Calculated properties

1. isolated Al adatom on the bare TiN(100) surface: RPBE (remark: the same calculation in r2SCAN+rVV10 missed its lab check on metal adatoms; the program warned about an electronic state) Eb of the adatom relative to the free atom (negative = bound) -2.097 eV
2. SiMe2(NMe2)2 adsorbed on α-cristobalite SiO2(101) with 2.4 OSiMe3 and 2.4 OH per nm², coverage 0.61 × 10¹⁴ cm⁻², molecular state: RPBE-D3//r²SCAN+rVV10 (remark: not checked against measurements; one of several forms of this termination) adsorption energy (negative if bound) -0.55 eV
3. amorphous oxide of In and Ga in the atomic ratio 2:1, O atom (bonded to 2 In and 1 Ga; 1.62 Å from the defect) at interstitial H (charge -1; as a hydroxyl; nearest metals Ga at 2.4 Å, In at 2.7 Å, In at 2.8 Å, In at 2.8 Å and In at 3.2 Å): DFT-r2SCAN (remark: such values missed their lab check; a learned potential made the glass; it may ionize in a larger cell; metals trap two of the electrons, and in HSE06 such forms are almost never as stable as charge +1) ¹⁷O NMR quadrupolar coupling parameter C_Q 2.23 MHz, EFG tensor asymmetry 0.89
4. bare Cu(111) versus methylated amorphous SiO2 (a model of SiOCH), with 2.8 Si-CH3 and 1.4 OH per nm², initial uptake of bis(ethylcyclopentadienyl)ruthenium after the inhibitor hexanethiol (100 Pa; a full layer wherever it stays), precursor at 10 Pa: transition-state theory on optB88-vdW//r²SCAN+rVV10 (no better than guessing on published processes) (remark: r2SCAN+rVV10 missed its lab check on sticking probabilities; first steps on ideal surfaces, not a film's selectivity; one patch of a glass that a learned potential made; the slab may have a lower form; this approach missed its lab check on selectivity; uptake on Cu(111) is rough; uptake on SiOCH may be too high) log10 uptake rate on Cu(111) minus log10 uptake rate on SiOCH at 250 °C -38.4